Computed values

r2SCAN with semicore states predicts that an O atom (bonded to 1 In, 1 Ga and 1 Zn at 1.80 to 2.16 Å) in amorphous InGaZnO4 quenched at 3 K/ps (defect-free, quenched sample 2) (remark: such values missed their lab check; a learned potential made the glass) has a ¹⁷O C_Q of 4.94 MHz.